First-principles data

La2Nb3Si4 in Pnma, orthorhombic
functional: r2SCAN
E_form: -0.72 eV per atom

Sr2Cu2CoO2S2 in I4/mmm, tetragonal
functional: r2SCAN
E_form: -1.57 eV per atom

Li4Sr2CaGe2N6 in Cm, monoclinic
functional: r2SCAN
E_form: -0.75 eV per atom

Sr3CaZrO6 in R-3c, rhombohedral
functional: r2SCAN
E_form: -3.25 eV per atom